| Crystal | Symmetry | Case | Method | Remark | Result | experiment |
|---|---|---|---|---|---|---|
| PtNiO2 | - | (11-20) film, about 7 Å thick (on the ordered crystal's own axes) | PBEsol | not the ground state | DOS near EF (about ±0.2 eV) 0.555 states/eV per atom; maximum local spin moment 0.964 μB | - |
| CdPb3SeTe3 | Amm2 | - | r2SCAN | doubtful: the gap is so narrow that the bands may be inverted | electron effective mass m* 0.20 m₀ | - |
| GaTi2C | R-3m | - | PET-MAD-S 1.6 (machine-learned potential) | without LO-TO splitting | highest Γ-point phonon frequency 627 cm⁻¹ | - |
| Al3Cu2CoZrHf2 | Amm2 | (010)-oriented surface, 22.3 Å film | r2SCAN | - | avg. NN distance rNN 2.506 Å; geometric slab thickness excluding atomic radii 20.89 Å; minimum interatomic distance 2.349 Å | - |
| Ba2ScO4 | I4/mmm | (001) surface, 19.8 Å film | r2SCAN | - | DOS near EF (about ±0.2 eV) 1.185 states/eV per atom | - |
| TaTi2Ge6 | C222 | - | PBEsol | - | Debye temperature derived from elastic moduli 467.0 K | - |
| Au2Cu3 | Immm | (001) surface, 14.6 Å film | MACE-MPA-0 (machine-learned potential) | - | specific surface energy 0.76 J m⁻² | Cu0.6Au0.4 (alloy): mean surface energy 0.93 J/m² (1123 K) |
| GaAl4NAs4 | Cm | - | PBEsol | - | Hill-averaged shear modulus GH 44.78 GPa; Hill Young's modulus EH 113.8 GPa; Poisson's ratio νH in the Hill approximation 0.271 | - |
| In3Pd2 | P-3m1 | Sn replacing Pd, 16.7% Sn | r2SCAN | - | DOS near EF (about ±0.4 eV) 0.345 states/eV per atom | - |
| GaZn3Cu | Cmcm | (110)-oriented surface, 8.1 Å film | HSE06 | doubtful: it includes the strain energy of another functional's geometry | specific surface energy 0.95 J m⁻² | - |
| PdCoSi | P4/nmm | (100)-oriented surface, 14.0 Å film | r2SCAN+rVV10 | - | work function Φ 4.70 eV | - |
| GaCuMn | P63/mmc | (10-10)-oriented surface, 10.6 Å film | BEEF-vdW | - | work function Φ 4.82 eV | - |
| Sr5Cu2O8 | I4/mmm | neutral Sr vacancy (site 2 of 2), 45-atom cell | r2SCAN+D4 | - | cell spin magnetic moment 1.996 μB; maximum local spin moment 0.232 μB | - |
| Sc3PdAg2 | P4/mmm | neutral Pd vacancy, 24-atom cell | HSE06 | - | DOS near EF (about ±0.4 eV) 0.628 states/eV per atom | - |
| Al2GaPSb2 | Imm2 | (100)-oriented surface, 4.2 Å film | r2SCAN | - | specific surface energy 0.53 J m⁻² | - |
| Ta5Rh | Cmmm | neutral Rh-on-Ta antisite (next to 2 Rh and 12 Ta), 36-atom cell, Ta-rich | r2SCAN+SOC | doubtful: it includes the strain energy of another functional's geometry | formation energy 0.96 eV | - |
| BiScBa2O6 | R-3 | neutral Li interstitial defect, 30-atom cell, from the pure elements | MACE-MPA-0+D3(BJ) (machine-learned potential) | - | formation energy -0.96 eV | - |
| La3RhAg2In3 | P31m | Sn substituting for In, 1 in 9 | r2SCAN+SOC | - | substitution energy -0.36 eV | - |
| monoclinic Co2NiSe4 | - | (001)-oriented surface, 5.3 Å film | TM | doubtful: it includes the strain energy of another functional's geometry | specific surface energy 0.91 J m⁻² | - |
| ordered Cd0.2Zn0.8Te | I-4 | neutral interstitial Te, 30-atom cell, from the pure elements | r2SCAN+SOC | doubtful: it includes the strain energy of another functional's geometry | formation energy 2.48 eV | - |
| ordered AlP0.5As0.5 | R-3m | (11-20)-oriented surface, 9.0 Å film | LDA | doubtful: it includes the strain energy of another functional's geometry | specific surface energy 0.96 J m⁻² | - |
| Hf3Zr3Ti2N8 | Cm | - | r2SCAN+D3(BJ)-ATM | - | DOS near EF (about ±0.4 eV) 0.357 states/eV per atom | - |
| Au3K2CsSb2 | R-3m | neutral K vacancy defect, 32-atom cell | r2SCAN | - | theoretical largest energy gap near the Fermi level 0.855 eV; theoretical E_gap (HOMO-LUMO) 0.000 eV | - |
| marcasite-type RuN2 | - | (001)-oriented surface, 5.3 Å film | r2SCAN+SOC | - | DOS near EF (about ±0.2 eV) 0.189 states/eV per atom | - |
| ZnSbI | Cmcm | - | rVV10 | - | lowest ω_opt(Γ) (< 0 if imaginary) 16.13 cm⁻¹ | - |
| Bi2ScSbSe6 | Cm | free-standing 2D crystal, 2 layers | r2SCAN | - | electron effective mass m* 0.23 m₀ | - |
| NaIO3 | Pnma | (100)-oriented surface, 6.4 Å film | r2SCAN+rVV10 | - | electron affinity 3.21 eV | - |
| Al2BaS4 | I422 | - | r2SCAN | - | ΔEf -1.75 eV per atom | - |
| IrMn8Nb3 | P3m1 | - | HSE06 | - | DOS near EF (about ±0.4 eV) 0.783 states/eV per atom | - |
| ordered GaAs0.5Sb0.5 | Cm | Pb replacing Ga (site 4 of 8), 1 in 24 | HSE06 | doubtful | substitution energy 1.72 eV | - |
| YCa6Se8 | I4/mmm | Hf replacing Ca, 1 in 12 | MACE-MPA-0 (machine-learned potential) | - | substitution energy 0.54 eV | - |
| Sr5Ca3Ni2S12 | R32 | - | PET-OMat-S (machine-learned potential) | - | ΔEf -1.48 eV per atom | - |